First-principles data

- příbramite (CuSbSe2) (Pnma), -3% biaxial strain in the (010) plane: PW91 energy relative to the unstrained cell 10.39 meV/atom, mean in-plane stress, positive in tension -2.243 GPa
- ordered In0.25Ga0.25Al0.5N (P-42m, tetragonal), +3% biaxial strain in the (100) plane: MACE-MPA-0 (machine-learned potential) energy relative to the unstrained cell 14.71 meV/atom, mean in-plane stress, positive in tension 6.212 GPa
- Sc2Ge2Te5 (P-3m1), +2.25% shear strain between [1-100] and [0001]: rev-vdW-DF2 energy relative to the unstrained cell 0.784 meV/atom, shear stress 0.371 GPa
- SrTiO3 (Amm2), -2% biaxial strain in the (010) plane: rigid-ion Morse (force field) (remark: doubtful) energy relative to the unstrained cell 11.18 meV/atom, mean in-plane stress, positive in tension -7.646 GPa